Os substituting for Fe (OsFe) in tetragonal ScFeAl5 in #123 (1/4 substitution) was studied in OFR2, where its electronic DOS in a window of about ±0.4 eV centered on the Fermi energy equals 0.410 states/eV per atom.

orthorhombic ScSe5 in #63 was studied in vdW-DF3-opt2, where its electronic DOS in a window of about ±0.4 eV centered on the Fermi energy equals 0.398 states/eV per atom.